Q: What does DFT-LDA give for a neutral Cr vacancy in CrTe2I (C2/m) (24-atom cell) (remark: doubtful: the moment doesn't fit the electron count, so bands are partly filled on this k-mesh)?
A: The net μ_spin per cell is 12.14 μ_B and the maximum spin magnetic moment on a single atom is 3.459 μ_B.